DFT results

| compound | theory | remark | result |
|---|---|---|---|
| non-crystalline Zr0.5Bi0.39Nb0.11O1.86 | r2SCAN+rVV10 | a learned potential made the glass | harmonic cV at 500 K 0.388 J g⁻¹ K⁻¹; harmonic cV at 600 K 0.399 J g⁻¹ K⁻¹ |
| non-crystalline La0.52Nb0.48O1.98 | r2SCAN+rVV10 | a learned potential made the glass | minimum thermal conductivity κ_min at 300 K from the Cahill model 0.77 W/m·K; Cahill-Pohl minimum thermal conductivity at high temperature 0.84 W/m·K; longitudinal wave velocity 4.61 km/s; transverse acoustic velocity 2.30 km/s |
| non-crystalline Ta0.85Al0.15O2.35 | r2SCAN+rVV10 | a learned potential made the glass | density ρ 7.03 g/cm^3 |
| amorphous Zr54Hf27Ti19 oxide | r2SCAN+rVV10 | a learned potential made the glass; this method failed its lab check; its conductivities tend to be low | vibrational thermal conductivity at 600 K in the Allen–Feldman model 1.14 W/m·K |